{"compound": "C₈H₁₂O₅", "space_group": "P1̄", "method": "r²SCAN+rVV10", "average Bader volume of C [Å³]": 8.0, "average Bader volume of H [Å³]": 5.9, "average Bader volume of O [Å³]": 14.5}
{"compound": "BaIn₂Sn₃", "space_group": "C2/m", "method": "r2SCAN meta-GGA", "average Bader volume of Ba [Å³]": 29.3, "average Bader volume of In [Å³]": 29.2, "average Bader volume of Sn [Å³]": 31.5}
{"compound": "Sr8RhAu2", "space_group": "C2/m", "method": "r2SCAN meta-GGA", "average Bader volume of Sr [Å³]": 32.8, "average Bader volume of Rh [Å³]": 65.2, "average Bader volume of Au [Å³]": 62.9}
{"compound": "ZnScInO₄", "space_group": "Imma", "method": "r2SCAN meta-GGA", "average Bader volume of Zn [Å³]": 11.5, "average Bader volume of Sc [Å³]": 8.2, "average Bader volume of In [Å³]": 11.3, "average Bader volume of O [Å³]": 13.7}
{"compound": "Y₃Sc₄", "space_group": "Immm", "method": "r2SCAN meta-GGA", "average Bader volume of Y [Å³]": 26.7, "average Bader volume of Sc [Å³]": 30.1}
{"compound": "Nb₃WTe₆Se₂", "space_group": "Imm2", "method": "r²SCAN+rVV10", "average Bader volume of Nb [Å³]": 15.3, "average Bader volume of W [Å³]": 16.7, "average Bader volume of Te [Å³]": 31.5, "average Bader volume of Se [Å³]": 26.2}
{"compound": "Cu₃NiTi₈S₁₆", "space_group": "R3m", "method": "r2SCAN meta-GGA", "average Bader volume of Cu [Å³]": 13.2, "average Bader volume of Ni [Å³]": 12.8, "average Bader volume of Ti [Å³]": 9.1, "average Bader volume of S [Å³]": 23.0}
{"compound": "CoSbAsO₆", "space_group": "P3̄1c", "method": "r²SCAN+U", "average Bader volume of Co [Å³]": 9.8, "average Bader volume of Sb [Å³]": 8.9, "average Bader volume of As [Å³]": 5.9, "average Bader volume of O [Å³]": 12.1}
{"compound": "NbAu3Zn2", "space_group": "P4/mmm", "method": "r2SCAN meta-GGA", "average Bader volume of Nb [Å³]": 14.4, "average Bader volume of Au [Å³]": 20.0, "average Bader volume of Zn [Å³]": 11.6}
{"compound": "Ba₂NiP₃", "space_group": "P2₁/c", "method": "r2SCAN meta-GGA", "average Bader volume of Ba [Å³]": 26.5, "average Bader volume of Ni [Å³]": 17.0, "average Bader volume of P [Å³]": 24.9}
{"compound": "Ba₃AlAs₃", "space_group": "Cmce", "method": "r²SCAN+rVV10", "average Bader volume of Ba [Å³]": 29.9, "average Bader volume of Al [Å³]": 7.7, "average Bader volume of As [Å³]": 43.2}
{"compound": "LiBr₇", "space_group": "P1̄", "method": "r²SCAN+rVV10", "average Bader volume of Li [Å³]": 4.2, "average Bader volume of Br [Å³]": 33.9}
{"compound": "LaPt₂Zn₃", "space_group": "P6/mmm", "method": "r2SCAN meta-GGA", "average Bader volume of La [Å³]": 22.2, "average Bader volume of Pt [Å³]": 21.7, "average Bader volume of Zn [Å³]": 14.4}
{"compound": "ZrPdZn4", "space_group": "P6/mmm", "method": "r2SCAN meta-GGA", "average Bader volume of Zr [Å³]": 14.8, "average Bader volume of Pd [Å³]": 18.7, "average Bader volume of Zn [Å³]": 14.7}
{"compound": "Mg₄IrPdIn₂", "space_group": "P6̄m2", "method": "r2SCAN meta-GGA", "average Bader volume of Mg [Å³]": 7.1, "average Bader volume of Ir [Å³]": 41.0, "average Bader volume of Pd [Å³]": 35.4, "average Bader volume of In [Å³]": 25.8}
{"compound": "LiRhP", "space_group": "P4/nmm", "method": "r2SCAN meta-GGA", "average Bader volume of Li [Å³]": 3.7, "average Bader volume of Rh [Å³]": 17.2, "average Bader volume of P [Å³]": 24.0}
{"compound": "Rb₂AuH", "space_group": "Cmcm", "method": "r²SCAN+rVV10", "average Bader volume of Rb [Å³]": 31.7, "average Bader volume of Au [Å³]": 38.5, "average Bader volume of H [Å³]": 25.2}
{"compound": "Sr3Pm2UP6", "space_group": "C2/m", "method": "r²SCAN+rVV10", "average Bader volume of Sr [Å³]": 19.3, "average Bader volume of Pm [Å³]": 19.4, "average Bader volume of U [Å³]": 19.5, "average Bader volume of P [Å³]": 32.8}
{"compound": "KAuI3", "space_group": "P21/c", "method": "r²SCAN+rVV10", "average Bader volume of K [Å³]": 22.9, "average Bader volume of Au [Å³]": 24.4, "average Bader volume of I [Å³]": 46.6}
{"compound": "L12 Pd₃Pt", "method": "r2SCAN meta-GGA", "average Bader volume of Pd [Å³]": 14.4, "average Bader volume of Pt [Å³]": 16.9}
{"compound": "Rb₂Ag₂UTe₄", "space_group": "C2/m", "method": "r²SCAN+rVV10", "average Bader volume of Rb [Å³]": 28.9, "average Bader volume of Ag [Å³]": 22.1, "average Bader volume of U [Å³]": 22.8, "average Bader volume of Te [Å³]": 43.3}
{"compound": "Tl3Bi2PuS6", "space_group": "C2/m", "method": "r²SCAN+rVV10", "average Bader volume of Tl [Å³]": 29.8, "average Bader volume of Bi [Å³]": 22.0, "average Bader volume of Pu [Å³]": 20.7, "average Bader volume of S [Å³]": 28.0}
{"compound": "YMg4Rh", "space_group": "Pmma", "method": "r2SCAN meta-GGA", "average Bader volume of Y [Å³]": 21.6, "average Bader volume of Mg [Å³]": 14.2, "average Bader volume of Rh [Å³]": 53.9}
{"compound": "LaNi4Sn12", "space_group": "Im-3", "method": "r2SCAN meta-GGA", "average Bader volume of La [Å³]": 24.1, "average Bader volume of Ni [Å³]": 15.5, "average Bader volume of Sn [Å³]": 25.1}
{"compound": "Mg₂Rh₅ZnP₂", "space_group": "P4/mbm", "method": "r2SCAN meta-GGA", "average Bader volume of Mg [Å³]": 5.6, "average Bader volume of Rh [Å³]": 18.7, "average Bader volume of Zn [Å³]": 12.6, "average Bader volume of P [Å³]": 13.0}
{"compound": "Cu10Al7", "space_group": "C2/m", "method": "r2SCAN meta-GGA", "average Bader volume of Cu [Å³]": 16.5, "average Bader volume of Al [Å³]": 8.7}
{"compound": "C₉H₃Cl₃O₃", "space_group": "P2₁2₁2₁", "method": "r²SCAN+rVV10", "average Bader volume of C [Å³]": 8.9, "average Bader volume of H [Å³]": 5.6, "average Bader volume of O [Å³]": 18.1, "average Bader volume of Cl [Å³]": 30.1}
{"compound": "Cs₃LiIrO₄", "space_group": "C2/c", "method": "r2SCAN meta-GGA", "average Bader volume of Cs [Å³]": 32.4, "average Bader volume of Li [Å³]": 3.0, "average Bader volume of Ir [Å³]": 19.6, "average Bader volume of O [Å³]": 16.3}
{"compound": "La₂Pd₃Zn₄Sn", "space_group": "P4̄m2", "method": "r2SCAN meta-GGA", "average Bader volume of La [Å³]": 22.6, "average Bader volume of Pd [Å³]": 22.8, "average Bader volume of Zn [Å³]": 16.0, "average Bader volume of Sn [Å³]": 23.6}
{"compound": "Zr₃Al₄C₆", "space_group": "R3̄m", "method": "r2SCAN meta-GGA", "average Bader volume of Zr [Å³]": 11.5, "average Bader volume of Al [Å³]": 4.3, "average Bader volume of C [Å³]": 17.8}
{"compound": "yttrium francisite (YCu₃O₂(SeO₃)₂Cl)", "method": "r²SCAN+U", "average Bader volume of Y [Å³]": 12.5, "average Bader volume of Cu [Å³]": 10.5, "average Bader volume of Se [Å³]": 15.2, "average Bader volume of Cl [Å³]": 30.3, "average Bader volume of O [Å³]": 13.0}
{"compound": "KMgZnCl₅", "space_group": "C2/c", "method": "r²SCAN+rVV10", "average Bader volume of K [Å³]": 21.1, "average Bader volume of Mg [Å³]": 5.6, "average Bader volume of Zn [Å³]": 12.5, "average Bader volume of Cl [Å³]": 32.0}